* cluster of 6 copper atoms on an octahedrally coordinated (1T) SnS2 monolayer, lowest total energy among the structures sampled, no cluster-surface reaction: r2SCAN+rVV10 (remark: this method missed its lab check; a much lower form may have been missed; a larger cell may hold a lower, longer shape; rests on an intact structure that is metastable against reacting with the surface) energy required to break up into separate 3- and 3-atom clusters on the surface 1.90 eV
* InGaZnO4 (amorphous, low density, 5.53 g/cm³), In atom (bonded to 5 O; 3.89 Å from the defect) at an O vacancy holding one H (charge +1; as H on metal; the missing O was bonded to 1 Ga and 2 Zn; nearest metals Ga at 1.7 Å, Zn at 2.0 Å, Ga at 3.0 Å, Zn at 3.1 Å and Ga at 3.7 Å): LAK on r2SCAN geometries (remark: such values missed their lab check, which had only other elements; a learned potential made the glass) C_Q(¹¹⁵In) 160 MHz
* TaH5⁺(g) dissociating from its rearranged geometry to TaH4⁺(g) and H(g): ωB97M-V//ωB97X-D3(BJ) (remark: not checked against measurements) ΔE of dissociation at 0 K 2.00 eV
* a free-standing (100) film of 6 cation layers cut from polar orthorhombic (Pca21) Hf0.5Zr0.5O2, polar axis c, Hf and Zr in alternate planes, 2×1 cell, bare: HSE06 on r2SCAN+rVV10 geometries (remark: not checked against measurements) surface energy (mean of both faces) 1.42 J/m², relative energy with the bulk monoclinic (P21/c) phase set to zero 443.0 meV per cation, total energy of the corresponding bulk phase relative to the bulk m-phase (P21/c) 66.5 meV per cation, vacuum level of the positively polarized surface relative to the negatively polarized surface -0.77 eV
* diamond cubic Si [Fd-3m], Mo on Si's site, neutral, 2 unpaired electrons, 1e20 defects/cm³, 300 K, relaxation-time approximation: PBEsol (partly with r2SCAN force constants) + T-matrix and Boltzmann transport (remark: the same calculation in r2SCAN missed its lab check; leaves out scattering by the defect's spin or reorientation; from a small supercell, whose images affect the defect strongly) frequency up to which the spectral thermal conductivity integrates to 50% of κ_lat 1.4 THz, phonon mean free path at 50% cumulative thermal conductivity 1000 nm
* Ir(111) (clean surface), surface Ir atom (bonded to H and 9 Ir, and to As of the adsorbate; 0.1 Å above the adsorbate-free surface's top heavy atom; one of 2 alike) beside reacted AsH3 (split into As (on Ir) and 3 × H (on Ir)), at a coverage of 0.98/nm²: r2SCAN+rVV10 (remark: other products may be lower) bonded Ir–H distance 1.83 Å, d_min(Ir–Ir) 2.72 Å, upper end of the Ir–Ir bond-length range 2.78 Å, surface–adsorbate Ir–As bond length 2.42 Å
* alpha-aluminum(III) oxide [#167], Pd-for-Al substitution, +1 charge state, excluding phonon scattering by free carriers, isotropic average: HSE06 (partly with r2SCAN force constants) + T-matrix and Boltzmann transport (remark: the same calculation in r2SCAN missed its lab check on dopants that give free carriers; the defect's scattering is probably a little low) defect concentration nd that lowers κL by 10% at 300 K 4e+19 per cm³, defect concentration nd that lowers κL by 50% at 300 K 6.4e+20 per cm³
* amorphous SiO2 with a surface OH density of 4.1 nm⁻², band of the Hf-Cl stretch of Cl bonded to Hf (one mode per cell) at the reacting site before the step O-H* + (O)2HfCl2* → (O)3HfCl* + HCl (earlier: HfCl4 binds at O-H and loses Cl as HCl, then the grafted group loses Cl as HCl to another O-H), slab model with a cell area of 1.5 nm²: GGA-PBEsol (remark: one small patch, and a learned potential made the glass) bond length averaged over the stretching bonds 2.305 Å